Computed values

Q: What does DFT-PBEsol give for B19 WIr (space group Pmma) (-0.75% biaxial strain in the (001) plane)?
A: The d$_{max}$ from W to its first coordination shell is 2.793 Å and the lattice strain perpendicular to the (001) planes is 0.496 %.